Computed values

| Compound | Space group | Case | Method | Remark | Result |
|---|---|---|---|---|---|
| CoSi2(111)/bilayer graphene coincidence interface with Si-terminated CoSi2, C on a Si site | - | one solute atom per 1.10 nm², matched at 3:7 surface cells, rotated by 10.9°, graphene strained by 0.1% and 0.1% | RPBE+D4 | the same calculation in r2SCAN missed its lab check; an idealized interface, with no sites tried inside the graphene | Rice-Wang change in the work of separation per solute atom (negative if embrittling) (solute on the CoSi2 fracture surface) -0.01 eV |
| clean monoclinic HfO2(001) surface | - | Cl atom (bonded to Si, and to Hf of the surface) of intact adsorbed SiMe3Cl, coverage 0.95 per nm² | r2SCAN on r2SCAN+rVV10 geometries | the surface is metastable, as it has a lower form; at best metastable, as a reacted form is lower; a bond of the surface opens | Bader charge of Cl (ground state) -0.75 e; Bader charge of Cl (with the core hole, counting its charge) -0.03 e; adsorbate's gain of Bader electrons with the core hole (which overstates the charge transfer) 0.14 |
| aqueous cleavage of the Si-O bond of Si(C(CH3)3)(OH)2-OSiH3 (a cluster model of a low-k film or a silane's monolayer) by water (helped by H3PO4) | - | 3 further explicit waters, etchant at 1 mol/L, associative path | ωB97M-V/SMD//B3LYP-D4 | this method missed its lab check; a structure keeps a stray imaginary mode | electronic energy of the second transition state relative to the separated reactants (Si-O breaks and H transfer) 40.3 kJ/mol |
| anatase-phase TiO2 in which 3 V and 1 Li replace Ti atoms in a cell of 16 formula units | - | lowest arrangement found, stress-free, space group P1, the ideal anatase cell's axes a ≤ b | PBEsol | not checked against measurements; the cell is polar, so this may be a frozen ferroelectric's response; includes local shifts around the defects | ionic polarization from formal charges 8.7 μC/cm² |
| dangling bond on oxygen bridging two aluminum atoms, with hydrogen introduced, near the interface of an amorphous Al2O3 film on a single layer of WSe2 | - | 1.3 Å into the amorphous Al2O3 from interface 1 | HISS | one site in one model; the defect moves or rebonds away from this site; a lower structure may be missing; not checked against measurements | binding energy (positive if bound) relative to a free H atom (Fermi level at the VBM of monolayer WSe2) 3.80 eV; binding energy (positive if bound) relative to a free H atom (Fermi level at mid-gap of monolayer WSe2) 2.89 eV; binding energy (positive if bound) relative to a free H atom (Fermi level at the CBM of monolayer WSe2) 1.98 eV |
| gas-phase ion-pair formation e⁻ + Zr(OMe)4(NHMe2) → Zr(OMe)4⁻ + HNMe2⁺ + e⁻ | - | - | r2SCAN-D4//ωB97X-D3(BJ) | not checked against measurements | thermochemical threshold energy at 0 K 8.99 eV |
| gaseous Mo(vtms)(CO)4⁺ | - | cation of: tetracarbonyl(vinyltrimethylsilane)molybdenum | ωB97M-V//ωB97X-D3(BJ) | a structure keeps a stray imaginary mode | ground-state spin multiplicity 2 |
| β-Si3N4(0001) with a mixed termination of 6.0 NH and 6.0 F per nm² | - | etch step (*N)2(*NH)SiF + FNO(g) → (*N)2SiF2 + *NH(NO) (FNO breaking the Si-N back bond (to *NH)), 1.50 nm² cell | r2SCAN+rVV10 | charges from the smooth valence density | total Bader charge of the atoms that came from the gas (with the products adsorbed) -0.95 e |
| single Ni adatom at a close-packed step of Rh(100) | - | - | RPBE | - | energy at the step's foot relative to the terrace -0.312 eV |
| amorphous In-Zn-O with In:Zn = 1:2 | - | Zn atom (bonded to 4 O; 2.11 Å from the defect) at an O vacancy (charge 0; the missing O was bonded to 2 In and 2 Zn; nearest metals Zn at 2.1 Å, Zn at 2.2 Å, In at 2.3 Å, In at 2.6 Å and Zn at 3.3 Å) | LAK on r2SCAN geometries | such values missed their lab check; a learned potential made the glass; the sign means little, as η is near 1 | quadrupole coupling C_Q of ⁶⁷Zn -24.1 MHz |
| alpha-quartz SiO2 | - | N_O-F_i complex, net spin 1 μB at charge -1 and 0 μB at charge -2 | HSE06 | it has rearranged away from the named sites; the pair isn't bound at some charges | transition level above valence band (-1/-2) 4.76 eV; transition level below conduction band (-1/-2) 3.06 eV |
| N in place of O in the a-HfO2 stack between TiN(001) electrodes | - | 4.5 Å from the electrode's outer plane at interface 1, in the amorphous HfO2, at a site bonded to 3 Hf, 8.6×10¹³ per cm² | r²SCAN | one site in one model; the defect moves or rebonds away from this site; includes a wider rearrangement of the stack; not checked against measurements | formation energy at the electrode's Fermi level (against N2 molecules and O2 molecules) 2.88 eV |
| reaction of HF2⁻(aq) with the low-k SiOCH model cluster Si(CH3)(OH)2-OSiH3 that cleaves the Si–O bond | - | 4 further explicit waters, etchant at 1 mol/L, associative path | PBE0-D3(BJ)/SMD//B3LYP-D4 | this method missed its lab check | Gibbs energy barrier at 25 °C (largest rise from the reactants or any minimum reached first) 56.7 kJ/mol; log10 of the Eyring rate per bond in s⁻¹ (25 °C, 1 mol/L of etchant) 2.9 |
| hydroxylated α-Al2O3 (0001) with a bridging OH density of 15.3 nm⁻² | - | reaction O-H* + SnMe(NMe2)3 → O-SnMe(NMe2)2* + HNMe2 (first ligand exchange), 1.37 nm² cell | r2SCAN+rVV10 | other bonds change too | highest occupied level of the slab (after the step, with any gaseous product gone, relative to vacuum) -4.84 eV; lowest unoccupied level of the slab (after the step, with any gaseous product gone, relative to vacuum) -0.65 eV; change in the cell's outward dipole (after the step, with any gaseous product gone, from the surface before the step) 0.27 e Å |
| cubic diamond (C) | - | As_C-V_C complex, net spin 1 μB at charge 0 and 0 μB at charge -1 | DD-r2SCAN | - | mass-weighted displacement ΔQ between the charge states (0/-1) 0.26 amu^½ Å; largest displacement of an atom between the charge states (0/-1) 0.04 Å |
| TiB2 | P6/mmm, no. 191 | In solute, rich limits set by the pure elements or spontaneous vacancies, ignoring other compounds | optB86b-vdW on r2SCAN geometries | not checked against measurements; may not be converged with the cell's size; this route is in doubt | equilibrium activation energy of diffusion as an interstitial, from its most stable site (Ti-rich) 9.86 eV; equilibrium activation energy of diffusion as an interstitial, from its most stable site (B-rich) 13.15 eV |
| Si-Si bond cleavage in SiH(SiH3)2-SiH3 (a cluster model of silicon) by F⁻ in aqueous solution | - | 2 further explicit waters, etchant at 1 mol/L, associative path | r2SCAN-D4/SMD//B3LYP-D4 | this method missed its lab check; the change with temperature is unreliable | log10 of the Eyring rate per bond in s⁻¹ (80 °C, 1 mol/L of etchant) -3.9 |
| amorphous In-Ga-O with In:Ga = 1:2 | - | O atom (bonded to 3 Ga; to 1 In and 3 Ga without the defect; 2.49 Å from the defect) at an O vacancy (charge +2; the missing O was bonded to 3 Ga; nearest metals Ga at 2.2 Å, Ga at 2.6 Å, Ga at 2.6 Å, Ga at 3.1 Å and Ga at 3.2 Å) | LAK on r2SCAN geometries | such values missed their lab check; a learned potential made the glass; includes a lasting rearrangement of the glass | quadrupole coupling C_Q of ¹⁷O 4.24 MHz |
| rutile SnO2 | P42/mnm | Rh on Sn's site, in its lowest form at each charge | DD-r2SCAN | not checked against measurements | relaxation volume (charge 0) -4.7 Å³ |
| N2O adsorption on GaN(0001) covered by OH on 0.75 and H2O on 0.25 of the top Ga atoms | - | coverage 0.95 per nm², intact | RPBE-D3//r2SCAN+rVV10 | not checked against measurements; the slab has an unscreened polarization field; the surface is metastable, as it has a lower form | adsorption energy (negative if bound) -0.20 eV |
| Si3H8* → SiH3SiHSiH3* + H*, Ni/Si-terminated NiSi(111), 1.9 acac nm⁻² precoverage | - | 1.54 nm² cell, acac: acetylacetonate | RPBE//rev-vdW-DF2 | any barrier to entering the layer is left out | energy of the transition state relative to the gas-phase reactant 0.90 eV |
| C2/m β-Ga2O3 with 4.17% As-for-Ga substitution (1.6×10²¹ dopants per cm³) | - | periodic array of neutral dopants, site beside 6 O, at the undoped r2SCAN lattice, site symmetry m, no spin-orbit coupling | HSE06 on r2SCAN geometries | not checked against measurements; another form is close in energy, and other methods may prefer it; one dopant per cell can't show mixed charge states | number of free carriers per dopant in the host's bands 0.00 |
| Ga vacancy near the HfO2/GaAs(110) interface | - | 7.1 Å into the GaAs from interface 2, the lower (110) face of GaAs against HfO2, at a site bonded to 4 As | r²SCAN | one site in one model; a metastable level in HSE06; the defect moves or rebonds away from this site; the same calculation in HSE06 missed its lab check | transition level above valence band of GaAs (+3/+2) 0.07 eV; transition level above valence band of GaAs (+1/0) 0.28 eV; transition level above valence band of GaAs (+1/-1) 0.11 eV |
| 4H-SiC(000-1), with one H on each top C atom, after replacing 3.1 H per nm² by I | - | reaction H(surface) + HI(g) → I(surface) + H2(g), 0.98 nm² cell | r2SCAN+rVV10 | this method missed its lab check on metals; on the hexagonally stacked one of this polytype's two terraces | mean reaction energy (from zero up to this coverage) 0.27 eV; mean reaction energy (from 1.0 per nm² up to this coverage) 0.28 eV |